Pb6S3SeTe2 (space group C2/m), +5.4% shear strain between [010] and [100] / HSE06 / computed band gap E_g: 0.74 eV
ordered Zn₀.₅Cd₀.₅Se (space group Cmmm, #65) / vdW-DF3-opt2 / atomic volume: 26.8 Å³ per atom
CsN₃ (caesium azide) (space group P4/mmm, #123) / SevenNet-l3i5+D3(BJ) (machine-learned potential) / formation energy per atom: -0.28 eV per atom; vs measured: CsN3 (I4/mcm): formation enthalpy -9.92 kJ/mol
CrMoNi₈ (space group P4/m, #83) / HSE06 / DOS near E_F (about ±0.2 eV): 0.626 states/eV per atom
Be₂Al₂Si₂P₃N₃ (space group P1, #1) / r²SCAN (remark: doubtful: differences from other cells or methods may come from unequal k-meshes, smearings or other settings) / mean clamped-ion dielectric constant: 7.602
ZnCN2 (space group R-3m), -1.6% biaxial strain in the (11-20) plane / HSE06+BSE / index of refraction at 589 nm (excitons included): 2.254
Heusler TaRu2Al (space group Fm-3m) / BLYP / atomic volume: 15.4 Å³ per atom
TiAl2Si (space group I-4m2) / PBEsol+SOC / DOS near E_F (about ±0.2 eV): 0.238 states/eV per atom / mean carrier speed at the Fermi energy: 2.855 10⁵ m/s
Ga₆NP₅ (space group Pmm2, #25) / HSE06 / computed band gap E_g: 1.03 eV
SrMgGa₄ (space group P6̄m2, #187) / PBEsol (remark: without LO-TO splitting) / ω_max(Γ): 208 1/cm
SnPbGe₂Si₈ (space group P1, #1), (010)-plane biaxial strain: -1.2% / PET-OMat-S (machine-learned potential) / E_strained − E_unstrained: 3.121 meV atom⁻¹ / direction-averaged in-plane stress σ_ip (positive for tension): -1.755 GPa
Mg₂Ni (space group I4/mcm, #140) / LDA (remark: doubtful: it includes the strain energy of another functional's geometry) / formation energy per atom: -0.15 eV per atom; vs measured: Mg2Ni (hexagonal, P6222): formation enthalpy -12.4 kcal/mol, or -0.179 eV/atom (298 K)
AlIn3N2PAs (space group P1), -2% uniaxial strain along [001] / HSE06 / maximum first-shell In–neighbour separation r_max: 2.212 Å / mean strain normal to the load axis: 0.574 %
ordered Hf₀.₅Zr₀.₅O₂ (space group Pmn2₁, #31), +3% axial strain along [100] at fixed cross-section / PBEsol / E_strained − E_unstrained: 9.000 meV atom⁻¹ / uniaxial stress (tension positive): 9.307 GPa
ordered Sr₀.₅Ca₀.₅ (space group R3̄m, #166) / PBEsol / phonon-induced electrical resistivity parallel to the basal plane at 300 K: 27.31 μΩ·cm / phonon contribution to the c-axis resistivity at 300 K: 30.01 μΩ·cm / electron-phonon coupling constant λ: 0.257 / 300 K electron mean free path: 12.77 nm
Cs₂NaCdF₆ (space group Fm3̄m, #225) / r²SCAN / atomic volume: 17.7 Å³ per atom